According to r2SCAN+rVV10, the band of the antisymmetric Zn-O stretch of O bonded to Al and two Zn (mixed with the skeletal bend at Al bonded to two Cl and two O; one mode per cell) at the reacting site before the step O-AlCl2* + H2O → O-AlCl(OH)* + HCl (earlier: AlCl3 monomer binds at O-H and loses Cl as HCl) on amorphous InGaZnO4 with 6.9 OH per nm² (1.2 nm² cell) (remark: one small patch, and a learned potential made the glass) has an average length of the stretching bonds of 1.943 angstrom, a bond-projected interatomic force constant in Cartesian coordinates of 7.4 eV/Å² and a relative contribution of the named vibration to the band of 52 %. According to r2SCAN+rVV10, the band of the antisymmetric Si-O stretch of O bonded to two Si (one mode per cell) at the reacting site after the step O-H* + SiMe3(NC4H8) → O-SiMe2(NC4H8)* + CH4 on α-cristobalite SiO2(101) with 4.9 single silanols per nm² (1.6 nm² cell) (remark: the product may have lower forms) has an average length of the stretching bonds of 1.619 angstrom, a bond-projected interatomic force constant in Cartesian coordinates of 26.2 eV/Å² and a relative contribution of the named vibration to the band of 77 %. At the r2SCAN+rVV10 level, the band of the Hf-O stretch of OH bonded to Hf (one mode per cell) at the reacting site before the step O-H* + SiCl4 → O-SiCl3* + HCl on hydroxylated m-HfO2(-111) (2.3 terminal OH and 2.3 μ-OH per nm²) (simulation cell of 1.3 nm²) shows an average length of the stretching bonds of 2.037 angstrom and a bond-projected interatomic force constant in Cartesian coordinates of 12.6 eV/Å². According to rev-vdW-DF2, the band of the Ge-H stretch of GeH bonded to three Ge (5 modes per cell) at the reacting site before the step Ge-H* + SiMe3(NMe2) → Ge-SiMe3* + HNMe2 on H-terminated Ge(111) (one H per surface Ge atom) (simulation cell of 1.2 nm²) has an average length of the stretching bonds of 1.560 angstrom. At the rev-vdW-DF2 level, the band of the symmetric Si-C stretch of CH3 bonded to Si (one mode per cell) at the reacting site after the step O-H* + SiMe2(NMe2)2 → O-SiMe2(NMe2)* + HNMe2 on (0001)-oriented α-Al2O3 with a hydroxylated surface (15.3 bridging OH sites/nm²) (simulation cell of 1.4 nm²) (remark: the product may have lower forms) shows an average length of the stretching bonds of 1.885 angstrom. According to rev-vdW-DF2, the band of the free N-H stretch of hydrogen-bonded NH2 bonded to Hf and Si (the lower in wavenumber of 2 such; one mode per cell) at the reacting site before the step N-H* + N-Hf(NH2)3* → (N)2Hf(NH2)2* + NH3 (earlier: HfCl4 binds at N-H and loses Cl as HCl, then NH3 replaces the grafted group's Cl with NH2, releasing HCl (three times)) on β-Si3N4(0001) with surface densities of 6.0 nm⁻² for NH2 and 6.0 nm⁻² for NH (simulation cell of 1.5 nm²) has an average length of the stretching bonds of 1.028 angstrom. At the r2SCAN+rVV10 level, the band of the antisymmetric C-H stretch of CH3 bonded to N (2 modes per cell) at the reacting site before the step NMe2* → NMe* + CH3* (earlier: NMe2 is adsorbed alone) on clean (110) surface of molybdenum (simulation cell of 1.1 nm²) shows an average length of the stretching bonds of 1.098 angstrom and a bond-projected interatomic force constant in Cartesian coordinates of 28.4 eV/Å². At the GGA-PBEsol level, the band of the symmetric Ti-O stretch of OH bonded to three Ti (mixed with the symmetric Ti-O stretch of O bonded to three Ti; the lower in wavenumber of 2 such; one mode per cell) on TiN(111) surface with a complete O layer in place of the next N layer and H on a third of the O atoms (simulation cell of 0.9 nm²) (remark: an idealized termination) shows an average length of the stretching bonds of 2.129 angstrom. According to rev-vdW-DF2, the band of the Si-H stretch of SiH bonded to three Si (one mode per cell) at the reacting site after the step Cl* + H* → HCl(g) (at two top atoms that face each other across a trough (Ge-Cl and Ge-H)) on Si(110) covered with hydrogen except at the reacting site (simulation cell of 1.3 nm²) (remark: the product may have lower forms) has an average length of the stretching bonds of 1.508 angstrom. At the rev-vdW-DF2 level, the band of the Hf-Cl stretch of Cl bonded to Hf (one mode per cell) at the reacting site before the step O-H* + O-HfCl3* → (O)2HfCl2* + HCl (earlier: HfCl4 binds at O-H and loses Cl as HCl) on hydroxyl-covered monoclinic ZrO2(-111) with 4.5 bridged OH groups per nm² (simulation cell of 1.3 nm²) shows an average length of the stretching bonds of 2.390 angstrom. At the GGA-PBEsol level, the band of the antisymmetric C-H stretch of CH3 bonded to C (the highest in wavenumber of 3 such; 2 modes per cell) at the reacting site after the step ZnEt2 → ZnEt* + Et* on clean (111) surface of rhodium (simulation cell of 1.0 nm²) (remark: the product may have lower forms) shows an average length of the stretching bonds of 1.104 angstrom. At the r2SCAN+rVV10 level, the band of the C-O stretch of O bonded to C and W (mixed with the antisymmetric deformation of CH3 bonded to C; the higher in wavenumber of 2 such; one mode per cell) at the reacting site after the step Ru(dmbd)(CO)3 → Ru(dmbd)(CO)2* + CO* (dmbd = 2,3-dimethylbutadiene) on clean (110) surface of tungsten (simulation cell of 1.1 nm²) (remark: the product may have lower forms) shows an average length of the stretching bonds of 1.252 angstrom, a bond-projected interatomic force constant in Cartesian coordinates of 47.4 eV/Å² and a relative contribution of the named vibration to the band of 58 %. At the GGA-PBEsol level, the band of the S-H stretch of hydrogen-bonded SH2 bonded to Zn (the higher in wavenumber of 2 such; one mode per cell) on zinc-blende ZnS(110), with one H2S for each top Zn, a third of them split into SH and H (1.2 nm² cell) shows an average length of the stretching bonds of 1.402 angstrom. According to GGA-PBEsol, the band of the N-H stretch of weakly hydrogen-bonded NH bonded to three Ga (one mode per cell) at the reacting site before the step N-H* + SiMe3(NMe2) → N-SiMe3* + HNMe2 on GaN(10-10) with NH2 and H coadsorbed one per site on all first-layer Ga and N atoms respectively (simulation cell of 1.0 nm²) has an average length of the stretching bonds of 1.040 angstrom. According to r2SCAN+rVV10, the band of the C-O stretch of CO bonded to W (the higher in wavenumber of 2 such; one mode per cell) at the reacting site after the step W(CO)5* → W(CO)4* + CO* (earlier: W(CO)6 dissociates at its bond to CO) on clean (0001) surface of ruthenium (simulation cell of 1.0 nm²) (remark: the product may have lower forms) has an average length of the stretching bonds of 1.144 angstrom and a bond-projected interatomic force constant in Cartesian coordinates of 104.4 eV/Å². According to rev-vdW-DF2, the band of the antisymmetric C-H stretch of CH3 bonded to Si (6 modes per cell) at the reacting site after the step O-H* + SiMe3(NMe2) → O-SiMe3* + HNMe2 on AlN(10-10) with OH and H coadsorbed one per site on all first-layer Al and N atoms respectively (simulation cell of 0.9 nm²) (remark: the product may have lower forms) has an average length of the stretching bonds of 1.103 angstrom.